{"formula": "Ba3ZnRuIrO9", "sg": "P-3m1, trigonal", "xc": "HSE06 hybrid DFT", "theoretical lowest direct bandgap [eV]": 1.34}
{"formula": "CuVO4", "sg": "Imma, orthorhombic", "xc": "GW (G₀W₀@r2SCAN)", "theoretical lowest direct bandgap [eV]": 1.68, "theoretical E_g^SOC [eV]": 1.28, "theoretical minimum direct band gap with spin-orbit coupling [eV]": 1.68}